gas-phase reaction MoOF4 + SiF(OH)(OSiH3)2 → MoO(OSiF(OSiH3)2)F3 + HF, second reactant: a molecular model of a silanol beside a fluoride; surface modeled: silica / ωB97X-D3(BJ) / d(H–F) of the new bond in the second product 0.93 Å / second-product Mayer bond order for the newly created H–F bond 0.97
gas-phase TS for protolytic formation of W(NH2NH)F5 from WF6 and N2H4 with release of HF, on the singlet potential energy surface / ωB97X-D3(BJ) / r_H–F (forming bond) 1.00 Å / Mayer bond order of the forming H-F bond 0.77